DFT results

When Ti2Zr2CN3 (R-3m) is calculated with rev-vdW-DF2, the formation energy per atom is -1.71 eV atom⁻¹.